[rev-vdW-DF2] orthorhombic RuB2, Mg_Ru defect, 1 out of 8: density of states N(E) averaged over approximately EF ± 0.4 eV = 0.263 states/eV per atom
[WC] Zr2Ta2NbFe [C2/m]: density of states N(E) averaged over approximately EF ± 0.4 eV = 0.887 states/eV per atom
[r2SCAN meta-GGA] WRh7 [Fm-3m], neutral B interstitial, 32-atom cell: density of states N(E) averaged over approximately EF ± 0.4 eV = 1.023 states/eV per atom
[DFT (PBEsol)] Ti8Co3Ag [P4/mmm], Cd substituting for Ag, 1 in 4: density of states N(E) averaged over approximately EF ± 0.4 eV = 0.883 states/eV per atom, near-EF spin polarization = 0.59 %, maximum spin magnetic moment on a single atom = 0.377 μ_B
[DFT-LDA] Cr4InGeC2 [P-6m2], Al substituting for Ge, 1 in 4: density of states N(E) averaged over approximately EF ± 0.4 eV = 1.097 states/eV per atom, maximum spin magnetic moment on a single atom = 0.186 μ_B
[DFT (PBEsol)] LaZnIn [P63mc, hexagonal], Cd_Zn defect, 1 out of 8: density of states N(E) averaged over approximately EF ± 0.4 eV = 0.399 states/eV per atom
[r2SCAN+SOC] MgYCu2 [Fm-3m, cubic], Ti_Y defect, 1 out of 8: density of states N(E) averaged over approximately EF ± 0.4 eV = 0.618 states/eV per atom
[HSE06 hybrid DFT] Cu3SbSe4 [I-42m, tetragonal], Na_Cu defect (site 2 of 2), 1 out of 12: density of states N(E) averaged over approximately EF ± 0.4 eV = 0.048 states/eV per atom
[HSE06 hybrid DFT] Cu2GeSSe2 [Cm, monoclinic]: density of states N(E) averaged over approximately EF ± 0.4 eV = 0.081 states/eV per atom
[WC] La3TiAlS7 [P63], Sn substituting for Al, 1 in 4: density of states N(E) averaged over approximately EF ± 0.4 eV = 0.295 states/eV per atom, near-EF spin polarization = 52.11 %, total magnetization of the cell = 7.851 μ_B, maximum spin magnetic moment on a single atom = 1.345 μ_B
[HISS] TiPt3Te8 [P-3m1], neutral Ti-on-Pt antisite (site 1 of 2), 36-atom cell: density of states N(E) averaged over approximately EF ± 0.4 eV = 0.326 states/eV per atom
[r2SCAN meta-GGA] PtPbAsO6 [P312, trigonal]: density of states N(E) averaged over approximately EF ± 0.4 eV = 0.314 states/eV per atom